compound & symmetry & functional & mean atomic volume [Å^3/atom] \\
\hline
ScRuMoO₆ & P4₂nm & DFT (r2SCAN) & 11.3 \\
KSn4S8 & C2/m & r²SCAN+rVV10 & 24.8 \\
GaRuO₄ & Pnc2 & DFT (r2SCAN) & 10.2 \\
Sc₂RhO₅ & Cmcm & DFT (r2SCAN) & 12.7 \\
Ca₃IrO₆ & R3̄ & DFT (r2SCAN) & 13.8 \\
Ni2WAl & P-1 & DFT (r2SCAN) & 12.6 \\
SnCF₈ & P4̄2m & r²SCAN+rVV10 & 15.6 \\
Cu₂Zn₃O₄ & P1 & DFT (r2SCAN) & 12.2 \\